DFT results

amorphous SiO2 with 4.1 OH per nm², band of the Si-O stretch of OH bonded to Si (the higher in wavenumber of 2 such; one mode per cell) at the reacting site before the step O-H* + O-HfCl3* → (O)2HfCl2* + HCl (earlier: HfCl4 binds at O-H and loses Cl as HCl), 1.5 nm² cell
functional: r²SCAN+rVV10
remark: such values missed their lab check in r2SCAN+rVV10; one small patch, and a learned potential made the glass
harmonic vibrational wavenumber ν̃: 1052 cm⁻¹
harmonic wavenumber after deuteration (H → D): 1019 cm⁻¹